DFT results

We ran revPBE on filled skutterudite PrRu4P12 and found that its lattice constant a is 8.134 Å. In experiments on it, a = 8.052 Å (filled skutterudite).